First-principles data

At the AM05 level, Nb9 Ni2 Pt16 (C2/m) (dopants on mutually distant sites) (remark: doubtful: it includes the strain energy of another functional's geometry) shows an interaction energy of the pair (negative for attraction) of -0.006 eV. At the PET-OMAD-S (machine-learned potential) level, In3 Pt1 Y4 (P4/mmm) shows a shear modulus (Hill average) of 26.06 GPa, a Young's modulus (Hill average) of 69.18 GPa, an elastic constant C11 of 92.56 GPa, an elastic constant C12 of 44.80 GPa, an elastic constant C13 of 61.61 GPa and an elastic constant C33 of 79.46 GPa. According to rVV10, InGa3Se4 (P2/m) has a formation energy of -0.52 eV per atom. At the r2SCAN level, Cr substituting for Ta in M-type GdTaO4 (C2/c) (1 in 4) shows a net spin moment of the cell of 29 μB and a largest spin moment on one atom of 6.942 μB. According to SevenNet-0 (machine-learned potential), neutral antisite Se on the Hf sublattice (Se<sub>Hf</sub>) (next to 2 S and 4 Se) in a sheet of Hf1 S1 Se1 (supercell size: 36 atoms, reference: pure elements) has a formation energy of 4.88 eV. At the HSE06 level, Al3 As2 P1 S3 Zn3 (Cm) (remark: doubtful: it includes the strain energy of another functional's geometry) shows an energy of mixing from ZnAlAsS and ZnAlPS in the R3m structure of 0.418 meV/atom. At the optB88-vdW level, a neutral missing O atom (v<sub>O</sub>) in As2 O6 Ra1 (P-31m) (supercell size: 27 atoms, reference: pure elements) (remark: doubtful: it includes the strain energy of another functional's geometry) shows a formation energy of 3.61 eV. At the PBEsol level, Ga replacing Zn (Ga<sub>Zn</sub>) in Ag2 Ba1 Zn2 (I4/mmm) (1/10 substitution) shows a substitution energy of -0.30 eV. At the PBEsol level, the (001) surface of Rb2VSe5 (C2) (14.8 Å film) (remark: not the ground state) shows a net magnetic moment of 0.00 μB per atom. At the HSE06 level, Pd replacing Ge (Pd<sub>Ge</sub>) (site 1 of 3) in Ge4 Ir1 (P3<sub>1</sub>21) (1/24 substitution) (remark: doubtful: it includes the strain energy of another functional's geometry) shows a substitution energy of -0.29 eV. According to r2SCAN, Sc1 W5 (C2/m) has a volume of 16.5 Å³ per atom. According to HSE06, a (10-10)-oriented surface of Hf1 Si1 Ti1 (P-62m) (6.0-Å-thick slab) has a calculated band gap of 0.00 eV. At the rSCAN level, B6 Nb2 V1 (R-3m) shows a density of states within about 0.4 eV of the Fermi level of 0.407 states/eV per atom. At the LDA level, a (010)-oriented surface of Cd1 Hg4 S5 (Cm) (6.2-Å-thick slab) (remark: doubtful: it includes the strain energy of another functional's geometry) shows a surface energy of 0.48 J/m². At the PBEsol level, Br1 I2 Li3 (Imm2) shows a bulk modulus of 17 GPa. According to r2SCAN, a (010) film of MgPd3P (about 8 Å thick (on the ordered crystal's own axes), with Hg for the outermost Mg) has a work function of 4.70 eV. At the HISS level, a (110)-oriented surface of Ag1 Y4 Zn1 (P4/mmm) (12.5-Å-thick slab) shows a calculated band gap of 0.00 eV. At the optB88-vdW level, W replacing Nb (W<sub>Nb</sub>) in Nb1 Rh2 Ta5 (P-4m2) (1/4 substitution) (remark: doubtful: it includes the strain energy of another functional's geometry) shows a substitution energy of 0.40 eV. According to HISS, a (010)-oriented surface of Lu1 O6 Sc1 Y2 (P2<sub>1</sub>/c) (8.2-Å-thick slab) has an ionization potential of 7.10 eV. At the HSE06 level, Ti replacing Sc (Ti<sub>Sc</sub>) in Al1 Cu1 Sc1 Zn1 (F-43m) (1/8 substitution) (remark: doubtful: it includes the strain energy of another functional's geometry) shows a substitution energy of 0.88 eV. At the r2SCAN+D3(BJ) level, a neutral missing Ti atom (v<sub>Ti</sub>) (site 2 of 2) in C2 O1 Ti3 (C2/m) (36 atoms/cell) shows a density of states within about 0.4 eV of the Fermi level of 0.282 states/eV per atom. According to HSE06, Au replacing Ag (Au<sub>Ag</sub>) (3-fold site) in Ag2 S3 Si1 (P2<sub>1</sub>/c) (1/8 substitution) has a calculated widest gap near the Fermi level of 2.737 eV and a calculated gap between filled and empty levels of 2.737 eV. At the PET-OMAD-S (machine-learned potential) level, a neutral missing Al atom (v<sub>Al</sub>) (next to 6 Al and 6 Cu) in Ag2 Al2 Cu3 (R3m) (supercell size: 28 atoms, reference: pure elements) shows a formation energy of 1.45 eV. At the HSE06 level, the (110) surface of Ba3Pd2Ge4 (C2/m) (15.9 Å film) shows a calculated band gap of 0.00 eV. According to PBEsol, a (11-20)-oriented surface of B1 Mg2 (P-3m1) (6.3-Å-thick slab) has a surface energy of 1.24 J/m². At the HSE06 level, Ir1 Ta1 Zn2 (I-4m2) shows a calculated band gap of 0.45 eV. According to PBEsol, the (010) surface of Ga3NAsSb (Imm2) (3.9 Å film) has a calculated band gap of 0.00 eV. At the r2SCAN level, a (001)-oriented surface of Ca2 O5 W1 (C2) (10.7-Å-thick slab) shows a calculated band gap of 3.88 eV. According to HSEsol, a (110)-oriented surface of Ge1 Pb4 Te5 (I4) (21.3-Å-thick slab) has an electron affinity of 3.39 eV. According to HSE06, a neutral Y vacancy in Mg5Y (R32) (24-atom cell, Mg-rich) (remark: doubtful: it includes the strain energy of another functional's geometry) has a formation energy of 0.83 eV. According to r2SCAN, a (010)-oriented surface of Al1 Pd2 Sr1 (Pmmn) (6.9-Å-thick slab) has a work function of 3.52 eV. According to PBEsol, a neutral Xe interstitial defect (Xe<sub>i</sub>) in Ag1 C1 Ca2 Ir1 (P4/mmm) (supercell size: 30 atoms, reference: pure elements) has a formation energy of 4.42 eV.